First-principles data

GaSc5N6 (Pm), neutral vacant N site (Va_N) (site 5 of 6), 24-atom cell, chemical potentials of the pure elements by DFT-r2SCAN => E_form 3.11 eV